Fe$_{5}$SiB$_{2}$ (I4/mcm), one boron and one silicon atom with their lattice sites swapped, charge: 0 | r2SCAN | antisite pair formation energy (nearby sites): 1.48 eV
Pd3Ga7 (Im-3m), Ga and Pd on each other's sites, charge: 0 | r2SCAN | antisite pair formation energy (nearby sites): 1.37 eV
Al$_{3}$La$_{5}$ (I4/mcm), one aluminum and one lanthanum atom with their lattice sites swapped, charge: 0 | r2SCAN | antisite pair formation energy (nearby sites): 0.53 eV
PtNiF$_{6}$ (R$\bar{3}$), one nickel and one platinum atom with their lattice sites swapped, charge: 0 | r²SCAN+U | antisite pair formation energy (nearby sites): 3.02 eV